Calculated properties

* U2CoPtSn (space group Pmc21): PBEsol (remark: doubtful: the cell and its end members may not have kept one structure) energy of mixing ΔE_mix (reference states: U2Co2Sn and U2Pt2Sn, both in space group P4/mbm) 13.70 meV/atom
* orthorhombic U4Co3PtSn2 (space group Amm2): r²SCAN+SOC (remark: doubtful: it includes the strain energy of another functional's geometry) energy of mixing ΔE_mix (reference states: U2Co2Sn and U2Pt2Sn, both in space group P4/mbm) 30.71 meV/atom